DFT results

HSE06 ΔSCF on r2SCAN+rVV10 geometries run on hydroxylated α-cristobalite SiO2(101) (single silanols, 4.9 OH/nm²), C atom (in C6H13O3V; bonded to O and 2 C) of the adsorbed product of the step O-VO(OiPr)2* + H → O-VO(OiPr)(OCMe2)* + H2 (earlier: VO(OiPr)3 binds at O-H and loses OiPr as iPrOH), adsorbed at a surface density of 0.61 × 10¹⁴ per cm² (remark: its lab check passed, but had no case like this; the product may have lower forms; less sure, as electrons probably drifted into a level that the hole pulls down) finished: core-level C 1s binding energy (from the vacuum level of the adsorbate-free surface, calibrated to one measured line) = 293.13 eV
r2SCAN ΔSCF on r2SCAN+rVV10 geometries run on amorphous Al2O3 bearing 7.2 OH groups per square nanometer, C atom (bonded to 3 H and C; 5.2 Å above the adsorbate-free surface's top heavy atom; one of 3 alike) of intact adsorbed Hf(NEtMe)4, adsorbed at a surface density of 0.45 × 10¹⁴ per cm² (remark: its lab check passed, but had no case like this; one small patch, and a learned potential made the glass; the surface is metastable, as it has a lower form; at best metastable, as a reacted form is lower) finished: core-level C 1s binding energy (from the vacuum level of the adsorbate-free surface, calibrated to one measured line) = 290.11 eV
HSE06 ΔSCF on r2SCAN+rVV10 geometries run on clean (10-10)-oriented AlN surface, C atom (bonded to 2 H, N and C; C-N 1.45 Å, C-C 1.53 Å; one of 3 alike) of intact adsorbed Hf(NEtMe)4, adsorbed at a surface density of 0.59 × 10¹⁴ per cm² (remark: its lab check passed, but had no case like this; partly dissociated, with a bond stretched by over 18%; at best metastable, as a reacted form is lower) finished: core-level C 1s binding energy (from the vacuum level of the adsorbate-free surface, calibrated to one measured line) = 291.00 eV
PBEsol ΔSCF on r2SCAN+rVV10 geometries run on clean (110)-oriented RuAl surface, C atom (bonded to 2 H, N and C) of intact adsorbed EtNH2, adsorbed at a surface density of 1.00 × 10¹⁴ per cm² (remark: its lab check passed, but had no case like this) finished: core-level C 1s binding energy (from the Fermi level, calibrated to one measured line) = 286.23 eV
HSE06 ΔSCF on r2SCAN+rVV10 geometries run on clean (001) face of HfO2 in the monoclinic phase, C atom (bonded to 2 H, C and Ga, and to Hf of the surface) of intact adsorbed GaEt3, adsorbed at a surface density of 0.95 × 10¹⁴ per cm² (remark: its lab check passed, but had no case like this; the surface is metastable, as it has a lower form) finished: core-level C 1s binding energy (from the vacuum level of the adsorbate-free surface, calibrated to one measured line) = 289.34 eV
PBEsol ΔSCF on r2SCAN+rVV10 geometries run on bare Ta(110), C atom (in C8H13Pt; bonded to 3 C) of reacted Pt(MeCp)Me3 (split into C8H13Pt (on Ta) and CH3 (on Ta)), coverage 0.81 per nm² (remark: its lab check passed, but had no case like this; other products may be lower) finished: core-level C 1s binding energy (from the Fermi level, calibrated to one measured line) = 284.26 eV
PBEsol ΔSCF on r2SCAN+rVV10 geometries run on clean Ir(111), C atom (in C5H7O2; bonded to 3 H and C; one of 2 alike) of the adsorbed product of the step Cu(acac)2 → Cu(acac)* + acac*, adsorbed at a surface density of 0.98 × 10¹⁴ per cm² (remark: its lab check passed, but had no case like this; the product may have lower forms) finished: core-level C 1s binding energy (from the Fermi level, calibrated to one measured line) = 284.73 eV
HSE06 ΔSCF on r2SCAN+rVV10 geometries run on OH/H-terminated Ge(100)-(2×1) (one of each per dimer, all OH on the same side of the dimer row), C atom (in C2H5Zn; bonded to 3 H and C) of the adsorbed product of the step O-H* + ZnEt2 → O-ZnEt* + C2H6, adsorbed at a surface density of 0.78 × 10¹⁴ per cm² (remark: its lab check passed, but had no case like this; the product may have lower forms) finished: core-level C 1s binding energy (from the vacuum level of the adsorbate-free surface, calibrated to one measured line) = 289.40 eV
r2SCAN ΔSCF on r2SCAN+rVV10 geometries run on bare Pt(111), C atom (bonded to H and 2 C, and to Pt of the surface; one of 3 alike) of intact adsorbed pyridine, coverage 0.94 per nm² (remark: its lab check passed, but had no case like this) finished: core-level C 1s binding energy (from the Fermi level, calibrated to one measured line) = 284.33 eV
RPBE ΔSCF on r2SCAN+rVV10 geometries run on clean Cu(111), C atom (bonded to 3 H and C; C-C 1.51 Å; one of 6 alike) of intact adsorbed Ti(OiPr)4, adsorbed at a surface density of 0.67 × 10¹⁴ per cm² (remark: its lab check passed, but had no case like this; the hole is probably overscreened in this small cell) finished: core-level C 1s binding energy (from the Fermi level, calibrated to one measured line) = 285.31 eV
HSE06 ΔSCF on r2SCAN+rVV10 geometries run on bare (010) β-Ga2O3, C atom (in C4H10Al; bonded to 3 H and C; 2.5 Å above the adsorbate-free surface's top heavy atom) of reacted AlEt3 (split into C4H10Al (on Ga and O) and C2H5 (on Ga)), adsorbed at a surface density of 0.73 × 10¹⁴ per cm² (remark: its lab check passed, but had no case like this; the surface is metastable, as it has a lower form; other products may be lower) finished: core-level C 1s binding energy (from the vacuum level of the adsorbate-free surface, calibrated to one measured line) = 290.07 eV
r2SCAN ΔSCF on r2SCAN+rVV10 geometries run on hydroxylated bixbyite Y2O3(111), with 3.1 bridging OH per nm², C atom (in C2H6Al; bonded to 3 H and Al; C-Al 1.99 Å) of the adsorbed product of the step O-H* + AlMe3 → O-AlMe2* + CH4, coverage 0.52 per nm² (remark: its lab check passed, but had no case like this; the product may have lower forms) finished: core-level C 1s binding energy (from the vacuum level of the adsorbate-free surface, calibrated to one measured line) = 287.49 eV
PBEsol ΔSCF on r2SCAN+rVV10 geometries run on clean Pd(111), C atom (in CO; bonded to O, and to 3 Pd of the surface) of reacted Mo(CO)6 (split into C5MoO5 (on Pd) and CO (on Pd)), adsorbed at a surface density of 0.95 × 10¹⁴ per cm² (remark: its lab check passed, but had no case like this; other products may be lower) finished: core-level C 1s binding energy (from the Fermi level, calibrated to one measured line) = 285.75 eV
HSE06 ΔSCF on r2SCAN+rVV10 geometries run on hydroxylated anatase TiO2(001) surface (4.7 terminal OH/nm²), C atom (in C4H12NSi; bonded to 2 H, N and C; one of 2 alike) of the adsorbed product of the step O-H* + SiH2(NEt2)2 → O-SiH2(NEt2)* + HNEt2, adsorbed at a surface density of 0.78 × 10¹⁴ per cm² (remark: its lab check passed, but had no case like this; the real surface's full reconstruction is left out; the product may have lower forms) finished: core-level C 1s binding energy (from the vacuum level of the adsorbate-free surface, calibrated to one measured line) = 290.67 eV
r2SCAN ΔSCF on r2SCAN+rVV10 geometries run on clean (-111) face of ZrO2 in the monoclinic phase, C atom (bonded to 2 H, C and Ga; C-C 1.53 Å, C-Ga 1.99 Å) of intact adsorbed GaEt3, adsorbed at a surface density of 0.75 × 10¹⁴ per cm² (remark: its lab check passed, but had no case like this) finished: core-level C 1s binding energy (from the vacuum level of the adsorbate-free surface, calibrated to one measured line) = 288.21 eV
RPBE ΔSCF on r2SCAN+rVV10 geometries run on bare C54-phase TiSi2(001), C atom (in C6O5W; bonded to O and W; C-O 1.18 Å, C-W 1.99 Å; one of 3 alike) of reacted W(CO)6 (split into C6O5W (on Si and Ti) and O (on Si and Ti)), adsorbed at a surface density of 0.64 × 10¹⁴ per cm² (remark: its lab check passed, but had no case like this; the thin slab distorts; the surface is metastable, as it has a lower form; other products may be lower) finished: core-level C 1s binding energy (from the Fermi level, calibrated to one measured line) = 285.80 eV
HSE06 ΔSCF on r2SCAN+rVV10 geometries run on hydroxyl-covered hexagonal La2O3(0001) bearing 10.0 OH groups per square nanometer, C atom (in C8H20N2OTa; bonded to 3 H and C; one of 5 alike) of the adsorbed product of the step O-Ta(NtBu)(NEt2)2* + H2O → O-Ta(NtBu)(NEt2)(OH)* + HNEt2 (earlier: Ta(NtBu)(NEt2)3 binds at O-H and loses NEt2 as HNEt2), adsorbed at a surface density of 0.83 × 10¹⁴ per cm² (remark: its lab check passed, but had no case like this; one of several forms of this termination; the surface is metastable, as it has a lower form; the product may have lower forms; a little less sure, as it converged slowly) finished: core-level C 1s binding energy (from the vacuum level of the adsorbate-free surface, calibrated to one measured line) = 288.39 eV
PBEsol ΔSCF on r2SCAN+rVV10 geometries run on clean Co(0001), C atom (bonded to H and 2 C, and to Co of the surface; C-C 1.43 to 1.44 Å, C-surface Co 2.02 Å; one of 2 alike) of intact adsorbed PhSH, adsorbed at a surface density of 1.19 × 10¹⁴ per cm² (remark: its lab check passed, but had no case like this; at best metastable, as a reacted form is lower) finished: core-level C 1s binding energy (from the Fermi level, calibrated to one measured line) = 284.44 eV
PBEsol ΔSCF on r2SCAN+rVV10 geometries run on structurally distorted (100)-oriented cubic TaN with a bare surface, C atom (bonded to 3 H and C) of intact adsorbed BuSH, adsorbed at a surface density of 0.65 × 10¹⁴ per cm² (remark: its lab check passed, but had no case like this; the thin slab distorts; the surface is metastable, as it has a lower form; the slab is probably too thin, so it may be 0.4 eV off; the hole is probably overscreened in this small cell) finished: core-level C 1s binding energy (from the Fermi level, calibrated to one measured line) = 285.73 eV
PBEsol ΔSCF on r2SCAN+rVV10 geometries run on (100)-oriented Si0.5Ge0.5 with a bare surface (tilted dimers, p(2×2) superstructure), C atom (bonded to O, and to Si of the surface) of intact adsorbed CO, adsorbed at a surface density of 0.82 × 10¹⁴ per cm² (remark: one random arrangement of the alloy; less sure, as electrons probably drifted into a level that the hole pulls down) finished: core-level C 1s binding energy (from the vacuum level of the adsorbate-free surface, calibrated to one measured line) = 291.38 eV
HSE06 ΔSCF on r2SCAN+rVV10 geometries run on amorphous InGaZnO4 with 6.9 OH per nm², C atom (in C2H5Al; bonded to 3 H and C) of the adsorbed product of the step O-H* + O-AlEt2* → (O)2AlEt* + C2H6 (earlier: AlEt3 monomer binds at O-H and loses Et as C2H6), coverage 0.86 per nm² (remark: its lab check passed, but had no case like this; one small patch, and a learned potential made the glass; the surface is metastable, as it has a lower form; the product may have lower forms) finished: core-level C 1s binding energy (from the vacuum level of the adsorbate-free surface, calibrated to one measured line) = 289.02 eV
r2SCAN ΔSCF on r2SCAN+rVV10 geometries run on H/Si(100)-(2×1) (1 ML, one H per dimer atom), C atom (in C7H9Mn; bonded to 3 H and C) of the adsorbed product of the step Si-H* + Mn(EtCp)2 → Si-Mn(EtCp)* + EtCpH, adsorbed at a surface density of 0.85 × 10¹⁴ per cm² (remark: its lab check passed, but had no case like this; the product may have lower forms) finished: core-level C 1s binding energy (from the vacuum level of the adsorbate-free surface, calibrated to one measured line) = 289.90 eV
HSE06 ΔSCF on r2SCAN+rVV10 geometries run on (0001) surface of β-Si3N4 with NH2 and NH coverages of 6.0 and 6.0 nm⁻², C atom (in a molecule with no bond to the surface; bonded to H, C and 2 Co) of intact adsorbed dicobalt hexacarbonyl tert-butylacetylene, adsorbed at a surface density of 0.67 × 10¹⁴ per cm² (remark: its lab check passed, but had no case like this; less sure, as electrons probably drifted into a level that the hole pulls down) finished: core-level C 1s binding energy (from the vacuum level of the adsorbate-free surface, calibrated to one measured line) = 289.01 eV
HSE06 ΔSCF run on HfO2/SiO2 on Si0.75Ge0.25(001) pseudomorphically strained to Si, added C atom (bonded to 1 H at 1.11 Å and 3 Si at 1.96 to 1.97 Å; 2.8 Å into the Si0.75Ge0.25 from the Si0.75Ge0.25/SiO2 interface at the channel's upper face) at C on Si's site with added H (charge 0; spin moment 1 μB; 3.1 Å into the Si0.75Ge0.25 from the Si0.75Ge0.25/SiO2 interface at the channel's upper face) in a stack (remark: atoms' shifts narrowly missed their lab check; one small model of the interface; the alloy is an ordered stand-in; the mean of any spin-split line) finished: core-level C 1s binding energy (from the valence band maximum of Si0.75Ge0.25, calibrated to one measured line) = 283.66 eV
PBEsol ΔSCF on r2SCAN+rVV10 geometries run on GaN(0001) with three OH and one H2O per four outermost Ga atoms, one on each, C atom (in C5HF6O2, which has no bond to the surface; bonded to O and 2 C; one of 2 alike) of reacted hexafluoroacetylacetone (enol) (split into C5HF6O2 (with no bond to the surface) and H (on O)), adsorbed at a surface density of 0.95 × 10¹⁴ per cm² (remark: its lab check passed, but had no case like this; the slab has an unscreened polarization field; the surface is metastable, as it has a lower form; the slab's own field lowers the top's lines by roughly 0.2 eV against the substrate's; other products may be lower; less sure, as electrons probably drifted into a level that the hole pulls down) finished: core-level C 1s binding energy (from the vacuum level of the adsorbate-free surface, calibrated to one measured line) = 292.08 eV
PBEsol ΔSCF on r2SCAN+rVV10 geometries run on amorphous Ta2O5 bearing 4.7 OH groups per square nanometer, C atom (in C6H17HfN2O; bonded to 2 H, N and C; one of 2 alike) of the adsorbed product of the step O-Hf(NEtMe)3* + H2O → O-Hf(NEtMe)2(OH)* + HNEtMe (earlier: Hf(NEtMe)4 binds at O-H and loses NEtMe as HNEtMe), adsorbed at a surface density of 0.79 × 10¹⁴ per cm² (remark: its lab check passed, but had no case like this; one small patch, and a learned potential made the glass; the surface is metastable, as it has a lower form; the product may have lower forms) finished: core-level C 1s binding energy (from the vacuum level of the adsorbate-free surface, calibrated to one measured line) = 290.00 eV
PBEsol ΔSCF on r2SCAN+rVV10 geometries run on clean W(110), C atom (bonded to 2 H, C and I) of intact adsorbed EtI, adsorbed at a surface density of 0.88 × 10¹⁴ per cm² (remark: its lab check passed, but had no case like this; at best metastable, as a reacted form is lower) finished: core-level C 1s binding energy (from the Fermi level, calibrated to one measured line) = 284.05 eV
PBEsol ΔSCF on r2SCAN+rVV10 geometries run on bare InP(110), C atom (bonded to O and 2 C) of intact adsorbed hexafluoroacetylacetone (enol), coverage 0.68 per nm² (remark: its lab check passed, but had no case like this) finished: core-level C 1s binding energy (from the vacuum level of the adsorbate-free surface, calibrated to one measured line) = 291.03 eV
PBEsol ΔSCF on r2SCAN+rVV10 geometries run on clean (100)-oriented TiN surface, C atom (in C9H24N3Zr; bonded to 2 H, N and C; C-N 1.45 Å, C-C 1.53 Å; one of 2 alike) of the adsorbed product of the step Zr(NEtMe)4 → Zr(NEtMe)3* + NEtMe*, adsorbed at a surface density of 0.86 × 10¹⁴ per cm² (remark: its lab check passed, but had no case like this; the product may have lower forms; the hole is probably overscreened in this small cell) finished: core-level C 1s binding energy (from the Fermi level, calibrated to one measured line) = 286.45 eV
PBEsol ΔSCF on r2SCAN+rVV10 geometries run on clean Mo(110), C atom (in C5H5; bonded to H and 2 C, and to Mo of the surface) of the adsorbed product of the step CoCp2 → Co(C5H5)* + C5H5*, adsorbed at a surface density of 0.89 × 10¹⁴ per cm² (remark: its lab check passed, but had no case like this; the product may have lower forms) finished: core-level C 1s binding energy (from the Fermi level, calibrated to one measured line) = 284.17 eV
RPBE ΔSCF on r2SCAN+rVV10 geometries run on Ru(0001), with a full layer of H in fcc hollows, C atom (in C16H40N4Ta, which has no bond to the surface; bonded to N and 3 C) of reacted Ta(NtBu)(NEt2)3 (turned into C16H40N4Ta (with H from the slab, with no bond to the surface)), coverage 0.63 per nm² (remark: its lab check passed, but had no case like this; other products may be lower; the hole is probably overscreened in this small cell; a charge-transfer final state, so the main line may lie higher) finished: core-level C 1s binding energy (from the Fermi level, calibrated to one measured line) = 287.52 eV
r2SCAN ΔSCF on r2SCAN+rVV10 geometries run on non-crystalline Si2N2O with 1.7 NH2, 3.4 OH and 3.4 NH terminations per nm², C atom (bonded to H, O and C, and to N of the surface) of intact adsorbed butanal, adsorbed at a surface density of 0.85 × 10¹⁴ per cm² (remark: its lab check passed, but had no case like this; one small patch, and a learned potential made the glass; the surface is metastable, as it has a lower form) finished: core-level C 1s binding energy (from the vacuum level of the adsorbate-free surface, calibrated to one measured line) = 292.49 eV